DFT results

[r2SCAN] CaEuFeO6Sb [Pm, No. 6], Mössbauer hyperfine parameters of 121Sb: average Mössbauer isomer shift (IS) referenced to InSb = 7.99 mm/s
[r²SCAN+rVV10] MgSb3 [Pmm2, No. 25], Mössbauer hyperfine parameters of 121Sb: average Mössbauer isomer shift (IS) referenced to InSb = -1.67 mm/s
[r²SCAN+rVV10] GePSb [Pm, No. 6], Mössbauer hyperfine parameters of 121Sb: average Mössbauer isomer shift (IS) referenced to InSb = -2.65 mm/s
[r²SCAN+rVV10] Al2K3Sb3 [Cmcm, No. 63], Mössbauer hyperfine parameters of 121Sb: average Mössbauer isomer shift (IS) referenced to InSb = 0.61 mm/s
[r²SCAN+rVV10] CsS4Sb2 [P-1, No. 2], Mössbauer hyperfine parameters of 121Sb: average Mössbauer isomer shift (IS) referenced to InSb = -4.74 mm/s
[r2SCAN] Sb3VY [Pbcm, No. 57], Mössbauer hyperfine parameters of 121Sb: average Mössbauer isomer shift (IS) referenced to InSb = -0.16 mm/s
[r²SCAN+rVV10] BaSb2Zn2 [Pnma, No. 62], Mössbauer hyperfine parameters of 121Sb: average Mössbauer isomer shift (IS) referenced to InSb = 1.11 mm/s
[r2SCAN] Cu3MgSb4Sr2 [P-4m2, No. 115], Mössbauer hyperfine parameters of 121Sb: average Mössbauer isomer shift (IS) referenced to InSb = 0.39 mm/s
[r2SCAN] RuSb2U [P4/nmm, No. 129], Mössbauer hyperfine parameters of 121Sb: average Mössbauer isomer shift (IS) referenced to InSb = 0.17 mm/s
[r²SCAN+rVV10] Sb3Se6Sn [P2_1/m, No. 11], Mössbauer hyperfine parameters of 121Sb: average Mössbauer isomer shift (IS) referenced to InSb = -6.04 mm/s
[r²SCAN+rVV10] La2SnSb4 [P-4m2], 121Sb Mössbauer spectrum: average Mössbauer isomer shift (IS) referenced to InSb = -0.42 mm/s
[r²SCAN+rVV10] In2Sb3Sn [Cc, No. 9], Mössbauer hyperfine parameters of 121Sb: average Mössbauer isomer shift (IS) referenced to InSb = -0.39 mm/s